First-principles data

r²SCAN+rVV10 predicts that SrCa8Sb6 (R-3) has a Sr-site Vzz of 1.16 ×10²¹ V/m², an EFG asymmetry parameter η at the Sr site of 0.00, an abs(CQ) for Sr of 8.55 MHz, a highest pure quadrupole resonance frequency of strontium of 1.42 MHz, a Sb-site Vzz of -2.66 ×10²¹ V/m² and an EFG asymmetry parameter η at the Sb site of 0.85. DFT-r2SCAN predicts that antiperovskite Na3OI has a Na-site Vzz of -3.92 ×10²¹ V/m², an EFG asymmetry parameter η at the Na site of 0.00, an abs(CQ) for Na of 9.85 MHz, a highest pure quadrupole resonance frequency of sodium of 4.93 MHz, an O-site Vzz of 0.00 ×10²¹ V/m² and an I-site Vzz of 0.00 ×10²¹ V/m².